Simulation summary

r2SCAN meta-GGA predicts that an O atom (bonded to 1 In, 1 Ga and 1 Zn; 3.19 Å from the defect) at interstitial H (charge +1; as a hydroxyl; nearest metals Ga at 2.5 Å, Ga at 2.6 Å, In at 2.6 Å, Ga at 2.9 Å and Zn at 3.1 Å) in amorphous InGaZnO4 (remark: such values missed their lab check; a learned potential made the glass) has a ¹⁷O C_Q of 3.85 MHz and a quadrupole asymmetry parameter η of 0.88.